Computed values

monoclinic Ga2Si2O7 (No. 12) was studied in r2SCAN, where its centre of the most intense infrared absorption band equals 887 cm^-1, its integrated intensity of the strongest infrared absorption band equals 1902 km/mol, its total IR intensity equals 8879 km/mol and its highest LO frequency of the IR-active modes equals 1302 cm^-1.